HSE06 on r²SCAN geometries run on amorphous Ga-Zn mixed oxide with a molar Ga-to-Zn ratio of 2:1, O atom (bonded to 2 Ga and 2 Zn at 1.81 to 2.31 Å), quenched sample no. 3, free of defects (remark: such values missed their lab check; a learned potential made the glass) finished: nuclear quadrupole coupling constant C_Q of ¹⁷O = 3.95 MHz
r2SCAN run on amorphous Ga-Zn oxide (Ga:Zn = 5:1), O atom (bonded to 3 Ga; 3.22 Å from the defect) at an O vacancy (charge +2; the missing O was bonded to 3 Ga; nearest metals Ga at 1.9 Å, Ga at 2.2 Å, Ga at 2.3 Å, Ga at 3.0 Å and Ga at 3.5 Å) (remark: such values missed their lab check; a learned potential made the glass) finished: nuclear quadrupole coupling constant C_Q of ¹⁷O = 6.60 MHz, η_Q = 0.64
r2SCAN run on amorphous In-Zn oxide (In:Zn = 1:5), O atom (bonded to 4 Zn; 3.54 Å from the defect) (the lower in coupling of 2 such) at interstitial H (charge +1; as a hydroxyl; nearest metals Zn at 2.3 Å, Zn at 2.3 Å, Zn at 2.6 Å, Zn at 2.6 Å and Zn at 2.7 Å) (remark: such values missed their lab check; a learned potential made the glass) finished: nuclear quadrupole coupling constant C_Q of ¹⁷O = 1.47 MHz, η_Q = 0.08
LAK on r²SCAN geometries run on low-density non-crystalline InGaZnO4 (mass density 4.75 g/cm³), O atom (bonded to 2 In and 2 Zn; 2.70 Å from the defect) at an O vacancy holding two H (charge 0; as two H on metals; the missing O was bonded to 1 In and 3 Zn; nearest metals Zn at 1.8 Å, In at 1.9 Å, Zn at 2.0 Å, Zn at 3.2 Å and Zn at 3.2 Å) (remark: such values missed their lab check; a learned potential made the glass; includes a lasting rearrangement of the glass) finished: nuclear quadrupole coupling constant C_Q of ¹⁷O = 2.40 MHz
LAK on r²SCAN geometries run on amorphous In-Zn mixed oxide with a molar In-to-Zn ratio of 2:1, O atom (bonded to 4 Zn; 2.41 Å from the defect) at interstitial H (charge -1; as a hydroxyl; nearest metals Zn at 2.5 Å, In at 2.5 Å, Zn at 2.5 Å, In at 2.9 Å and Zn at 3.1 Å) (remark: such values missed their lab check; a learned potential made the glass; it may ionize in a larger cell; metals trap two of the electrons, and in HSE06 such forms are almost never as stable as charge +1) finished: nuclear quadrupole coupling constant C_Q of ¹⁷O = 2.43 MHz
LAK on r²SCAN geometries run on amorphous In-Ga mixed oxide with a molar In-to-Ga ratio of 1:5, O atom (bonded to 3 Ga; 3.65 Å from the defect) at an O vacancy holding one H (charge -1; as H on metal; the missing O was bonded to 3 Ga; nearest metals Ga at 1.7 Å, Ga at 1.8 Å, Ga at 2.2 Å, In at 3.2 Å and Ga at 3.4 Å) (remark: such values missed their lab check; a learned potential made the glass; metals trap two of the electrons, and in HSE06 such forms are almost never as stable as charge +1) finished: nuclear quadrupole coupling constant C_Q of ¹⁷O = 4.78 MHz